Simulation summary

crystal; symmetry; method; result; experiment
mimetite (Pb5As3O12Cl); -; r²SCAN; ρ 7.25 g/cc; density = 7.24 g/cm³ (mimetite, from specific gravity)
InBa2O; Cmcm; r2SCAN+rVV10; "principal EFG component Vzz at the In site 11.2 ×10²¹ V/m²; indium electric field gradient (EFG) asymmetry parameter 0.68; In NQCC (absolute value) 209 MHz; In NQR frequency ν_NQR (highest line) 33.5 MHz; principal EFG component Vzz at the O site -2.17 ×10²¹ V/m²; oxygen electric field gradient (EFG) asymmetry parameter 0.58"; -
AgNi2Sc; P4/mmm; r²SCAN; "interband contribution to ε2 at 0.5 eV 11; interband contribution to ε2 at 0.75 eV 22; interband contribution to ε2 at 1 eV 34; interband contribution to ε2 at 1.25 eV 44; interband contribution to ε2 at 1.5 eV 53; interband contribution to ε2 at 2 eV 33"; -
FeCuSb; P4/nmm; r²SCAN; "modulus of the Fe atomic spin moment with SO coupling 2.81 μB; total spin magnetic moment with spin-orbit coupling 2.60 μB per formula unit"; -